First-principles data

## Co2AlGe2, (0001)-oriented slab, thickness: approx. 9 Å, indexing: ordered cell
PBEsol results
workfunction: 4.70 eV